PbMnZrO5 (space group No. 156) by r2SCAN+U+rVV10 (remark: the magnetic order is undecided) → magnetization M 0.00 μ_B/atom
Mn4AlF15 (space group No. 15) by r2SCAN+U → shear modulus μ 28 GPa, elastic modulus 65 GPa
MgBe2H6 (space group P21) by r2SCANh → magnetization M 0.00 μ_B/atom
MnGaB (space group No. 63) by r²SCAN → theoretical electronic band gap 0.00 eV
Sc2NbO5 (space group Pnnm), no spin by r²SCAN → crystallographic density Dx 4.19 g cm⁻³, E_coh 6.99 eV atom⁻¹
Sc4FeGa12 (space group Im-3m) by r²SCAN → formation energy from the elements -0.48 eV atom⁻¹
Ti3N4 (space group No. 12) by r²SCAN → theoretical electronic band gap 0.55 eV [experiment: Ti3N4 (phase not stated): optical gap = 0.93 eV]
CsCuFe2Se4 (space group No. 37) by r²SCAN → shear modulus μ 11 GPa, elastic modulus 27 GPa
LiCu3Mn5O12 (space group No. 10) by r2SCAN+U → maximum atomic magnetic moment μ_max 3.36 μB, spontaneous magnetization 0.78 T, ferromagnetic stabilization energy relative to the lowest competing magnetic order -26 meV per magnetic atom
KVTe2 (space group No. 63), double counting: fixed, bands: r2scan, kelvin: 600 by r2SCAN+DMFT at 600 K with a fixed double counting → minimum of the magnetic-ion character at the VBM and at the CBM (DMFT, 0 if gapless or if the gap is set by a wide band) 0.00 %
SrCe5Ni3 (space group No. 11) by r²SCAN → formation energy from the elements -0.18 eV atom⁻¹
ZnMoO3 (space group No. 167) by r2SCAN+U → formation energy from the elements -1.83 eV atom⁻¹
ordered Ba0.4Ca0.6O (space group No. 166) by r²SCAN → crystallographic density Dx 4.77 g cm⁻³, energy relative to the most stable decomposition products 95 meV per atom, E_coh 5.39 eV atom⁻¹
ZrMnSi (space group No. 62) by r²SCAN → volume 16.2 Å3/atom
Li2SrNiCuN2 (space group No. 119) by GGA-PBEsol → magnetization M 0.00 μ_B/atom
La8Fe4Ti4SiAs3N12 (space group No. 99) by r²SCAN → volume 16.0 Å3/atom
monoclinic N2O4, (11-2)-oriented surface by r2SCAN+rVV10 → specific surface energy 0.16 J/m^2
In3AsS6 (space group No. 11) by r2SCAN+rVV10 → formation energy from the elements -0.60 eV atom⁻¹
AgZn2InSe4 (space group No. 164) by r2SCAN+rVV10 → shear modulus μ 20 GPa, elastic modulus 54 GPa
Ca3TbAlTi3O12 (space group R3) by B3LYP (remark: 4f levels left out) → theoretical E_gap with SO coupling 4.85 eV
YCu3Ge2 (space group No. 59) by r²SCAN → formation energy from the elements -0.41 eV atom⁻¹
MnCrBO4 (space group No. 62) by r2SCAN+U → shear modulus μ 108 GPa, elastic modulus 274 GPa
ordered ZnSn0.5Ge0.5P2 (space group No. 82) by r²SCAN → magnetization M 0.00 μ_B/atom
FrNiO2 (space group Cmce) by r²SCAN → volume 19.7 Å3/atom
LiHgInSb2 (space group No. 160) by r2SCAN+rVV10 → volume 28.7 Å3/atom
MnVF7 (space group No. 12) by r2SCAN+U → formation energy from the elements -2.87 eV atom⁻¹
SrCo2GeO6 (space group No. 63) by r2SCAN+U → volume 12.2 Å3/atom
modified-fluorite RuO2 by r²SCAN → shear modulus μ 159 GPa, elastic modulus 399 GPa
Ga2SiS5 (space group No. 20) by r2SCAN+rVV10 → theoretical Eg^dir 2.53 eV
Bi2CuInO6 (space group No. 55) by r2SCAN+rVV10 → volume 13.8 Å3/atom
PaNiAg4 (space group No. 63) by r²SCAN → formation energy from the elements -0.08 eV atom⁻¹
La2HfO4 (space group No. 156) by r²SCAN → formation energy from the elements -3.40 eV atom⁻¹